Computed values

Pd(111) [Fm-3m] with a MoO2(101) [P42/mnm] overlayer by r2SCAN+rVV10 -> ideal work of separation (W_sep) 2.73 J m-2, shortest interfacial contact distance 2.16 Å
ZnSnAs2(101) [I-42d] with a Sn(100) [I41/amd] overlayer, fit 2 by r2SCAN+rVV10 (remark: this method failed a lab check: work of separation) -> ideal work of separation (W_sep) 0.685 J m-2
Sn(100) on N-ended TaN(0001) (tungsten carbide structure) by r2SCAN+rVV10 -> separation work 2.08 J m-2, adhesion work (no more than twice the surface energy of the metal) 1.19 J m-2, Young's contact angle 0 degrees, interface distance d_int 1.96 Å
a-Al2O3–CuHf interface by r2SCAN with HSE06 band edges (remark: a learned potential made the glass; doubtful) -> E_F − E_v at the interface 4.66 eV
La5Si3 in P63/mcm by r²SCAN -> net magnetization 0.3 μ_B/atom
In2Ge2O7(111) [C2/m] with a MgF2(100) [P42/mnm] overlayer, fit 2 by r2SCAN+rVV10 -> ideal work of separation (W_sep) 1.29 J m-2, shortest interfacial contact distance 1.99 Å, interfacial dipole 0.237 eV
L12 YAl3, (221) facet by r²SCAN -> E_vac − E_F 3.8 eV
TaN(100) [Fm-3m] with a HoTl(110) [Pm-3m] overlayer by r2SCAN+rVV10 -> ideal work of separation (W_sep) 2.20 J m-2, shortest interfacial contact distance 2.34 Å, interfacial contact potential 0.879 eV
InGaP2(100) [P-4m2] [zincblende (110)] with a Mg(10-11) [P63/mmc] overlayer by r2SCAN+rVV10 -> shortest interfacial contact distance 2.57 Å, interfacial dipole -0.661 eV
K2Te(111) [Fm-3m]/CuGaSe2(103) [I-42d], fit 2 by r2SCAN+rVV10 with HSE06 band edges -> E_v(film) - E_v(substrate) 0.256 eV, E_c(film) - E_c(substrate) 1.67 eV
BaAg5(11-21) [P6/mmm] with an Al(111) [Fm-3m] overlayer, fit 4 by r2SCAN+rVV10 -> ideal work of separation (W_sep) 1.66 J m-2, shortest interfacial contact distance 2.56 Å, interfacial contact potential 0.797 eV
BaSe(100) [Fm-3m]/SrS(100) [Fm-3m] by r2SCAN+rVV10 with HSE06 band edges -> E_v(film) - E_v(substrate) 0.338 eV, E_c(film) - E_c(substrate) -0.411 eV
HoMg(100) [Pm-3m]/AgAlTe2(101) [I-42d] by r2SCAN+rVV10 with HSE06 band edges (remark: this method failed a lab check: a barrier's change between two metals on one substrate; 4f levels left out) -> E_c − E_F at the interface 0.483 eV, E_F − E_v at the interface 1.48 eV
K3Sb(10-10) [P63/mmc] with a ZrO2(101) [P42/nmc] overlayer by r2SCAN+rVV10 -> ideal work of separation (W_sep) 0.562 J m-2, shortest interfacial contact distance 2.62 Å, interfacial dipole 1.86 eV
MoSeS/HfSeS van der Waals heterostructure by r2SCAN+rVV10 -> interface binding energy 15.4 meV/Å², vertical distance between the layers 3.36 Å, interfacial dipole 0.0150 eV
ZrO2(100) [Pca21] with a HfO2(010) [Pbca] overlayer by r2SCAN+rVV10 -> ideal work of separation (W_sep) 3.61 J m-2, shortest interfacial contact distance 2.03 Å, interfacial dipole -0.135 eV
Ga2O3(100) [C2/m] with an Ir(100) [Fm-3m] overlayer by r2SCAN+rVV10 -> shortest interfacial contact distance 2.29 Å, interfacial dipole 1.00 eV
Cu2ZnGeS4(103) [I-42m] with an Ag(111) [Fm-3m] overlayer by r2SCAN+rVV10 (remark: this method failed a lab check: work of separation) -> ideal work of separation (W_sep) 1.02 J m-2
BaSnO3(110) [Pm-3m] with a K3OI(110) [Pm-3m] overlayer by r2SCAN+rVV10 -> ideal work of separation (W_sep) 0.593 J m-2, shortest interfacial contact distance 2.62 Å, interfacial dipole -3.09 eV
P63/mmc SrIn2P2(10-10) on R-3m RbYS2(10-14) by r2SCAN+rVV10 with HSE06 band edges -> E_v(film) - E_v(substrate) 3.23 eV, E_c(film) - E_c(substrate) 1.01 eV
GaF3(10-14) [R-3c]/LaSb5O12(10-14) [R-3m] by r2SCAN+rVV10 with HSE06 band edges -> E_v(film) - E_v(substrate) -3.16 eV, E_c(film) - E_c(substrate) -0.107 eV
ScAl3(100) [Pm-3m] with a Na(100) [Im-3m] overlayer, fit 4 by r2SCAN+rVV10 -> ideal work of separation (W_sep) 1.04 J m-2, shortest interfacial contact distance 3.07 Å, interfacial contact potential -1.76 eV
CuAlO2(10-10) [P63/mmc] with a FePt(100) [P4/mmm] overlayer by r2SCAN+rVV10 -> shortest interfacial contact distance 2.26 Å, interfacial dipole -0.276 eV
GaAs(111)A [F-43m] with a CdCl2(0001) [R-3m] overlayer, fit 2 by r2SCAN+rVV10 -> ideal work of separation (W_sep) 0.276 J m-2, shortest interfacial contact distance 3.11 Å, interfacial dipole -0.0896 eV